Computed values

Within ωB97X-D3(BJ), the protolytic elimination of CH3CHCH2 from Ni(CH2CHCH2)2 + HI to form Ni(CH2CHCH2)I in the gas phase is found to have a Ni-C distance (reacting bond in the first reactant) of 1.97 Å, a Ni-C Mayer bond order (reacting bond in the first reactant) of 1.75, a Hirshfeld charge on the Ni in the first reactant of 0.10 e, a H-I distance (reacting bond in the second reactant) of 1.61 Å and a H-I Mayer bond order (reacting bond in the second reactant) of 0.99. the transition state of the gas-phase protolysis Ni(CH2CHCH2)Cp + H2O2 → Ni(OOH)Cp + CH3CHCH2 (on the triplet surface) was studied in ωB97X-D3(BJ), where its Ni-C distance (breaking bond) equals 2.12 Å, its Ni-C Mayer bond order (breaking bond) equals 0.83, its H-O distance (breaking bond) equals 1.20 Å, its H-O Mayer bond order (breaking bond) equals 0.45, its Ni-O distance (forming bond) equals 2.03 Å and its Ni-O Mayer bond order (forming bond) equals 0.46.